Computed values

With G0W0 from r2SCAN (with r2SCAN's spin-orbit coupling added), we obtain for monoclinic Pb3(BO3)2 in C2/m a calculated smallest direct gap from G0W0 with spin-orbit coupling of 4.37 eV and a calculated offset of the smallest direct gap above the band gap in G0W0 with SOC of 0.16 eV.